First-principles data

Calculations on triclinic C₁₆H₁₅AgClN₃ (P1̄) with r²SCAN+rVV10 yield an average volume per atom of 10 Å³ per atom.
Calculations on monoclinic Ag₃Pb₂PaSe₆ (C2/m) with r²SCAN+rVV10 yield an average volume per atom of 25 Å³ per atom.
Calculations on SrCaPb2Br8 (P2/m) with r²SCAN+rVV10 yield an average volume per atom of 35 Å³ per atom.
With r2SCAN, we obtain for tetragonal ScCrAl₅ (P4/mmm) an average volume per atom of 17 Å³ per atom.